Calculated properties

With hybrid DFT (HSE06), we obtain for a (110) thin film of Ti4IrCu (approx. thickness 8 Å, Ag instead of the outermost Cu) a net magnetic moment of 0.39 μB/atom. Calculations on the (001) surface of NdTiGe (space group P4/nmm, No. 129) (7.8 Å thick film) with PBEsol+SOC (remark: doubtful: the run may have ended in a false, metastable or unconverged electronic or spin state) yield a net magnetic moment of 1.13 μB/atom. With hybrid DFT (HSE06), we obtain for FePd4Co4 (space group C2/m, No. 12) a net magnetic moment of 1.43 μB/atom. Calculations on FeIr2Pd (space group R-3m) with hybrid DFT (HSE06) yield a net magnetic moment of 1.25 μB/atom. With DFT (r2SCAN), we obtain for the (111) surface of Ti6Ga2C (space group Fm-3m, No. 225) (14.0 Å thick film) (remark: doubtful) a net magnetic moment of 0.46 μB/atom. With hybrid DFT (HSE06), we obtain for the (110) surface of ScMnRh2 (space group Fm-3m, No. 225) (6.5 Å thick film) a net magnetic moment of 1.24 μB/atom. Calculations on a two-dimensional (2D) nanosheet of CoSb2F12 (space group P-1, No. 2) (layer count 1) with rVV10 yield a net magnetic moment of 0.20 μB/atom. Calculations on the (11-20) surface of Ni3Fe (space group R-3m, No. 166) (4.9 Å thick film) with DFT (r2SCAN) yield a net magnetic moment of 1.34 μB/atom. Calculations on the (001) surface of MnFe2Pt8 (space group C2/m, No. 12) (11.8 Å thick film) with hybrid DFT (HSE06) yield a net magnetic moment of 1.26 μB/atom. Calculations on the (110) surface of Rb2Co2NiS4 (space group Fmmm) (9.8 Å film) with DFT (r2SCAN) yield a net magnetic moment of 0.33 μB/atom. Calculations on the (001) surface of Ti2NbPt3 (space group Imma, No. 74) (17.7 Å thick film) with GAM yield a net magnetic moment of 0.00 μB/atom. With BEEF-vdW, we obtain for the (110) surface of Sc3CoZn2 (space group P4/mmm) (4.5 Å film) a net magnetic moment of 0.01 μB/atom. With DFT (r2SCAN), we obtain for tau-MnAl a net magnetic moment of 1.35 μB/atom. Calculations on the (110) surface of Fe2CoPtNi2 (space group P4mm, No. 99) (3.6 Å thick film) with DFT (PBEsol) yield a net magnetic moment of 1.56 μB/atom. Calculations on LaCrO3 (space group R-3c, No. 167) with DFT (PBEsol) (remark: not the ground state) yield a net magnetic moment of 0.60 μB/atom. With SOGGA, we obtain for the (110) surface of Ti3Fe4Ga (space group P4/mmm) (8.2 Å film) a net magnetic moment of 0.34 μB/atom. With DFT (PBEsol), we obtain for the (11-20) surface of RuRh3Co2 (space group P3m1, No. 156) (5.3 Å thick film) a net magnetic moment of 0.66 μB/atom. Calculations on the (110) surface of FePt4Pd (space group P4/mmm, No. 123) (3.9 Å thick film) with vdW-DF2 yield a net magnetic moment of 0.65 μB/atom. With PBEsol+SOC, we obtain for a (111) thin film of Mn3Sb (approx. thickness 9 Å, Fe instead of the outermost Mn) a net magnetic moment of 1.62 μB/atom. Calculations on the (100) surface of Sc2MnRh3 (space group Cmmm, No. 65) (6.5 Å thick film) with r2SCAN+rVV10 yield a net magnetic moment of 0.77 μB/atom. Calculations on the (11-20) surface of Cs2NaMnH6 (space group P-3m1) (12.4 Å film) with optB86b-vdW yield a net magnetic moment of 0.20 μB/atom. Calculations on the (100) surface of BaFeP (space group P4/nmm, No. 129) (5.7 Å thick film) with TM yield a net magnetic moment of 0.78 μB/atom. With HSE12, we obtain for ScMnFeCoC (space group Pmmm, No. 47) a net magnetic moment of 1.44 μB/atom. With DFT (PBEsol), we obtain for a (001) film of FeRh2Al8 (about 11 Å thick (on the ordered crystal's own axes), with Si for the outermost Al) a net magnetic moment of 0.16 μB/atom. With BLYP, we obtain for the (001) surface of NaCl-type PuSb (12.3 Å thick film) a net magnetic moment of 2.51 μB/atom. Calculations on Li2Mn3Te4 (space group Cm, No. 8) with DFT (PBEsol) yield a net magnetic moment of 1.57 μB/atom. Calculations on the (110) surface of Mn2Au3Al (space group P4mm, No. 99) (9.5 Å thick film) with hybrid DFT (HSE06) yield a net magnetic moment of 1.51 μB/atom. Calculations on Sc2Co3Au4 (space group Fmmm, No. 69) with DFT (r2SCAN) yield a net magnetic moment of 0.44 μB/atom. Calculations on a two-dimensional (2D) nanosheet of MnSeTe (space group P3m1, No. 156) (3-layer-thick film) with SCAN+rVV10 yield a net magnetic moment of 1.02 μB/atom. With DFT (LDA), we obtain for Fe3Ga (space group I4/mmm, No. 139) a net magnetic moment of 1.42 μB/atom. With DFT (LDA), we obtain for the (010) surface of CrCoP (space group Pnma) (5.2 Å film) (remark: doubtful: the run may have ended in a false, metastable or unconverged electronic or spin state) a net magnetic moment of 0.00 μB/atom. With DFT (r2SCAN), we obtain for a (010) thin film of PtNi2 (approx. thickness 11 Å, Pd instead of the outermost Ni) a net magnetic moment of 0.62 μB/atom.